DFT results

Compound; System; Theory; Remark; Initial-state As 3d core-level binding energy shift relative to the pristine crystal for an atom 1.5 Å from the defect center [eV]; Mean initial-state As 3d binding energy shift of 3 atoms at 3.4 Å from the defect centre, relative to the pristine crystal [eV]; Mean initial-state As 3d binding energy shift of 3 atoms at 4.9 Å from the defect centre, relative to the pristine crystal [eV]
GaAs; complex of As on the Ga site and S replacing As, defect charge of +1; DFT (r2SCAN); "such values missed their lab check; one k-point can split like atoms by about 0.3 eV"; 1.20; 0.62; 0.15